r2SCAN meta-GGA predicts that vacancy-mediated migration of Zn in Pd2Si [P-62m, hexagonal] (substitutional on the Pd site, paired with V_Pd) has a Bader charge of Zn (in the lowest state) of 0.53 e, a magnetic moment of Zn (in the lowest state) of 0 μB, a relaxation volume (in the lowest state) of -1.4 Å³, a shortest Zn-Pd distance (in the lowest state) of 2.65 Å and a shortest Zn-Si distance (in the lowest state) of 2.67 Å.

r2SCAN on r2SCAN+rVV10 geometries predicts that a surface Zn atom (bonded to O and 2 F, and to 2 F of the adsorbate; 2.6 Å below the adsorbate-free surface's top heavy atom) beside intact adsorbed MoF6 on fluorinated w-ZnO(10-10), 11.9 F nm⁻² (0.75 nm⁻² coverage) (remark: the surface is metastable, as it has a lower form; partly dissociated, with a bond stretched by over 18%; at best metastable, as a reacted form is lower; a bond of the surface opens) has a Bader charge of Zn (ground state) of 1.44 e and a Bader charge of Zn (with the core hole, counting its charge) of 2.06 e.

r2SCAN meta-GGA predicts that interstitially incorporated Zn in amorphous Na2Si2O5 (charge state q = 0, lowest-energy site per supercell, averaged over supercells) (remark: a learned potential made the glass) has a Bader charge of Zn of 0.04 e and a net spin moment of 0.0 μB.

r2SCAN on r2SCAN+rVV10 geometries gives a Zn atom (bonded to 2 C, and to 2 Si and 2 Ti of the surface) of intact adsorbed ZnMe2 on pristine C54 TiSi2(001) (0.64 nm⁻² coverage) (remark: the thin slab distorts; the surface is metastable, as it has a lower form) a Bader charge of Zn (ground state) of 0.47 e, a Bader charge of Zn (with the core hole, counting its charge) of 0.90 e and an adsorbate's gain of Bader electrons with the core hole (which overstates the charge transfer) of 0.58.